Calculations on Ge on Si's site next to interstitial Cr in diamond cubic Si in Fd-3m (charge +1, spin 5/2, about C2v symmetry, nucleus: Cr with 9 Si at 2.47 to 2.76 Å and 1 Ge at 2.78 Å, part of the defect and with the most spin) with PBEsol on HSE06 geometries (remark: transition-metal guests' couplings missed their lab check; the orbital term is left out, and may be large) yield an isotropic ⁵³Cr hyperfine coupling a of 14.0 MHz and an axial ⁵³Cr hyperfine coupling b (A∥ = a + 2b) of -0.04 MHz.